DFT results

Compound	Space group	Functional	Result
Au2In2Sn	No. 63	r²SCAN	minimum Au–Sn interatomic distance 2.76 Å; minimum Au–In interatomic distance 2.77 Å
Ni3Rh2Pt6	No. 2	r²SCAN	minimum Ni–Pt interatomic distance 2.63 Å; minimum Ni–Rh interatomic distance 2.66 Å; minimum Rh–Pt interatomic distance 2.67 Å